DFT results

Within r²SCAN on HSE06 geometries, Mg on Si's site next to Ti on Si's site in 4H-SiC (P63mc) (4H polytype, charge 0, spin 1, on the quasi-cubic site of Si and the quasi-cubic site of Si, about C1 symmetry, nucleus: C with 3 Si at 1.83 to 1.85 Å and 1 Mg at 2.12 Å, 3.43 Å from the atom with the most spin) (remark: the ground state is unsure) is found to have a spin-up minus spin-down electron count in the atom's Voronoi cell of 0.236 electrons.